Simulation summary

- V_O near the orthorhombic HfO2(100)/amorphous Al2O3 interface, depth 0.1 Å into o-HfO2 measured from interface 2, 1 Al + 2 Hf coordination: HSE06 hybrid DFT (remark: one site in one model; this method missed its lab check) A_iso(177Hf) of the atom with the highest spin population, q = +1 106.5 MHz